Simulation summary

NaYS2 (0001) (R-3m)/Ta2O5 (110) (C2/c) interface
functional: r²SCAN+rVV10
work of separation: 1.22 J/m²
shortest distance across: 2.21 Å
interface dipole: -2.11 eV

BaF2 (111) (Fm-3m) on top of LaAsTe (001) (Pnma)
functional: r²SCAN+rVV10 with HSE06 band edges
valence offset (film less substrate): -6.95 eV
conduction offset (film less substrate): 1.43 eV

KBr (100) (Fm-3m)/Ca4Bi2O (001) (I4/mmm) interface, fit 2
functional: r²SCAN+rVV10
work of separation: 0.403 J/m²
shortest distance across: 2.98 Å
interface dipole: -1.69 eV

AlGaN2 (010) (Pmc21) [wurtzite (10-10)]/SiC (111)B (F-43m) interface
functional: r²SCAN+rVV10
shortest distance across: 1.63 Å

GaAs (100) (F-43m) on top of Al2O3 (100) (C2/m)
functional: r²SCAN+rVV10 with HSE06 band edges
valence offset (film less substrate): 4.02 eV
conduction offset (film less substrate): -1.31 eV
observed: the interface of GaAs with Al2O3: valence band offset 3.67 eV (GaAs's edge is the higher, film, HR-XPS core-level), conduction band offset 2.09 eV (Al2O3's edge is the higher, (100) face, ALD film on S-passivated n-GaAs, XPS and energy loss)

InGaAs (In fraction 0.6875)/InAlAs (In fraction 0.3125) heterojunction, (001) orientation, at the in-plane lattice constant of In0.3125Al0.6875As
functional: HSE06 + SOC
electron barrier from the first layer into the second: 0.922 eV
hole barrier from the first layer into the second: 0.462 eV
computed first layer's gap: 0.498 eV
computed second layer's gap: 1.88 eV

PdCoO2 (0001) (R-3m) on top of ZnS (111)A (F-43m)
functional: r²SCAN+rVV10 with HSE06 band edges
remark: this method failed a lab check: a barrier's change between two metals on one substrate
electron barrier: 0.969 eV
hole barrier: 2.44 eV

Au (111) (Fm-3m)/BeTe (111)A (F-43m) interface, fit 4
functional: r²SCAN+rVV10
shortest distance across: 2.32 Å
interface dipole: -0.780 eV

Mo3B2 (201) (P4/mbm)/CuI (110) (F-43m) interface
functional: r²SCAN+rVV10
shortest distance across: 2.08 Å
interface dipole: 0.651 eV

LaAlO3 (110) (Pm-3m) on top of CdTe (110) (F-43m)
functional: r²SCAN+rVV10 with HSE06 band edges
valence offset (film less substrate): -2.69 eV
conduction offset (film less substrate): 0.890 eV

LuSi on Si(110)
functional: r2SCAN
interface energy: 0.901 J/m²

CdTe (100) (F-43m)/CaO (100) (Fm-3m) interface
functional: r²SCAN+rVV10
work of separation: 0.578 J/m²
shortest distance across: 2.26 Å
interface dipole: 1.68 eV

NaInSe2 (10-11) (R-3m)/RbErS2 (0001) (R-3m) interface
functional: r²SCAN+rVV10
work of separation: 0.819 J/m²
shortest distance across: 2.68 Å
interface dipole: 2.52 eV

Pnnm Bi2O2S(021) on Pnma PbBr2(001)
functional: r²SCAN+rVV10
work of separation: 0.349 J/m²
shortest distance across: 2.27 Å
interface dipole: -0.637 eV

Im-3m Fe(111) on F-43m BeS(111)A, fit 3
functional: r²SCAN+rVV10 with HSE06 band edges
remark: this method failed a lab check: a barrier's change between two metals on one substrate
electron barrier: 1.42 eV
hole barrier: 2.65 eV

AlN (11-20) (P63mc)/HfO2 (100) (P42/nmc) interface
functional: r²SCAN+rVV10
work of separation: 1.93 J/m²
shortest distance across: 1.80 Å
interface dipole: 1.11 eV

LiCa2YHf3ZrO12 (P41)
functional: r2SCAN
density: 6.61 g/cm³
energy above competing phases: 45 meV/atom
cohesive energy: 7.01 eV/atom

ordered Mg0.75Cd0.125Zn0.125O (P4/mmm, no. 123), (100) surface
functional: r2SCAN
surface energy: 0.85 J/m²

Fm-3m Au(110) on I-42d CdSiAs2(101)
functional: r²SCAN+rVV10
remark: this method failed a lab check: work of separation
work of separation: 1.41 J/m²

SiO2 (100) (I-42d) on top of Gd2Ti2O7 (110) (Fd-3m)
functional: r²SCAN+rVV10 with HSE06 band edges
remark: 4f levels left out
valence offset (film less substrate): -2.89 eV
conduction offset (film less substrate): 0.445 eV

CdF2 (111) (Fm-3m)/KHgF3 (100) (Pm-3m) interface
functional: r²SCAN+rVV10
work of separation: 0.674 J/m²
shortest distance across: 2.24 Å
interface dipole: 0.614 eV

Al (110) (Fm-3m)/AlGaN2 (100) (Pmc21) [wurtzite (11-20)] interface, fit 3
functional: r²SCAN+rVV10
remark: this method failed a lab check: work of separation
work of separation: 2.13 J/m²

ScF3 (100) (Pm-3m)/ZnGa2O4 (100) (Fd-3m) interface
functional: r²SCAN+rVV10
shortest distance across: 1.84 Å
interface dipole: 0.575 eV

InGaAs (In fraction 0.625)/In0.375Al0.625As0.5625Sb0.4375 heterojunction, (001) orientation, at the in-plane lattice constant of InP
functional: HSE06 + SOC
electron barrier from the first layer into the second: 0.949 eV
hole barrier from the first layer into the second: -0.213 eV
computed first layer's gap: 0.536 eV
computed second layer's gap: 1.27 eV